r²SCAN run on baddeleyite-type HfO₂, Ta interstitial, total magnetization (μB): 1 for q = +2, 0 for q = +1 (remark: such barriers missed their lab check, and real ones can be far lower) finished: classical capture barrier from the configuration-coordinate curves (electron capture at charge +2) = 0.14 eV, Marcus capture barrier (electron capture at charge +2) = 0.10 eV